When an Al atom occupying an In lattice site (next to 3 Cu and 7 Ni) in monoclinic Ni5Cu3In4 (space group P2/m, no. 10) (1 in 8) is calculated with LDA, the mean density of states in a window of roughly ±0.4 eV centred on E_F is 0.518 states/eV per atom.